## HfSiO4 in I41/amd, Al on Si's site next to Ti on Hf's site, charge +2, spin 3/2, about C1 symmetry, nucleus: Ti with 7 O at 1.93 to 2.30 Å, part of the defect, 4.64 Å from the atom with the most spin
r2SCAN on HSE06 geometries results
remark: transition-metal guests' couplings missed their lab check; much of the isotropic part may be the PAW potential's error; the orbital term is left out, and may be large; in a test radical the isotropic part was over 25% off the all-electron value
A_iso(⁴⁷Ti): 2.07 MHz

## ferroelectric orthorhombic HfO2, yttrium–titanium complex (Y_{Hf}–Ti_{Hf}), charge 0, spin 1/2, about C1 symmetry, nucleus: Ti with 7 O at 1.88 to 2.29 Å, part of the defect, 2.15 Å from the atom with the most spin
PBEsol on HSE06 geometries results
remark: transition-metal guests' couplings missed their lab check; a lower, rearranged state exists; much of the isotropic part may be the PAW potential's error; the electron may be partly the host's own; the orbital term is left out, and may be large
A_iso(⁴⁷Ti): 2.77 MHz

## wurtzite AlN, titanium–magnesium complex (Ti_{Al}–Mg_{Al}), charge -1, spin 1/2, about Cs symmetry, nucleus: Ti with 4 N at 1.90 to 2.09 Å, part of the defect and with the most spin
PBEsol on HSE06 geometries results
remark: transition-metal guests' couplings missed their lab check; much of the isotropic part may be the PAW potential's error; the orbital term is left out, and may be large
A_iso(⁴⁷Ti): 27.9 MHz

## ordered Hf0.5Zr0.5O2 in Pc, monoclinic, yttrium–titanium complex (Y_{Hf}–Ti_{Hf}), polar orthorhombic phase, Hf and Zr in alternate (001) planes, charge 0, spin 1/2, about C1 symmetry, nucleus: Ti with 7 O at 1.87 to 2.35 Å, part of the defect, 2.14 Å from the atom with the most spin
PBEsol on HSE06 geometries results
remark: transition-metal guests' couplings missed their lab check; a lower, rearranged state exists; much of the isotropic part may be the PAW potential's error; the orbital term is left out, and may be large
A_iso(⁴⁷Ti): 2.93 MHz

## rock-salt MgO, vacancy–titanium complex (v_{Mg}–Ti_{Mg}), charge +1, spin 1/2, about Cs symmetry, nucleus: Ti with 6 O at 1.87 to 2.11 Å, part of the defect, 4.57 Å from the atom with the most spin
HSE06 results
remark: transition-metal guests' couplings missed their lab check; HSE06, which gave the structure, may spread the hole too far
A_iso(⁴⁷Ti): -0.02 MHz
axial component of the ⁴⁷Ti hyperfine tensor, (A∥ − a_iso)/2: -0.04 MHz

## rutile TiO2 in P42/mnm, Pt on Ti's site, charge -1, spin 1/2, about D2h symmetry, nucleus: Ti with 6 O at 1.88 to 1.99 Å, 3.58 Å from the atom with the most spin, mean of 4 alike
PBEsol on HSE06 geometries results
remark: hardly checked against measurements for such a metal; much of the isotropic part may be the PAW potential's error; the orbital term is left out, and may be large
A_iso(⁴⁷Ti): 4.52 MHz

## monoclinic ZrO2 in P2_1/c, monoclinic, yttrium–titanium complex (Y_{Zr}–Ti_{Zr}), charge 0, spin 1/2, about C1 symmetry, nucleus: Ti with 6 O at 1.85 to 2.14 Å, part of the defect, 2.85 Å from the atom with the most spin
DD-PBE0 on HSE06 geometries results
remark: transition-metal guests' couplings missed their lab check; a lower, rearranged state exists
A_iso(⁴⁷Ti): 0.96 MHz
axial component of the ⁴⁷Ti hyperfine tensor, (A∥ − a_iso)/2: 0.07 MHz

## tetragonal SrTiO3 in I4/mcm, tetragonal, manganese replacing titanium (Mn_{Ti}), charge -1, spin 2, about C1 symmetry, nucleus: Ti with 6 O at 1.80 to 2.05 Å, 3.89 Å from the atom with the most spin
r2SCAN on HSE06 geometries results
remark: hardly checked against measurements for such a metal; some of the distortion may be the host's own; in a test radical the isotropic part was over 25% off the all-electron value
A_iso(⁴⁷Ti): -0.99 MHz
axial component of the ⁴⁷Ti hyperfine tensor, (A∥ − a_iso)/2: -0.24 MHz